Calculated properties

Formula, Theory, Remark, Thermodynamic energy threshold E_thr at 0 K [eV]
gas-phase dissociative ionization e⁻ + Sn(tBu)(NMe2) → Sn(tBu)⁺ + NMe2 + 2 e⁻, r2SCAN-D4//ωB97X-D3(BJ), not checked against measurements, 9.05
dipolar dissociation (DD) channel e⁻ + ScCl2I → I⁻ + [ScCl2]⁺ + e⁻ (gas phase), B2GP-PLYP-D3(BJ)//ωB97X-D3(BJ), not checked against measurements, 8.00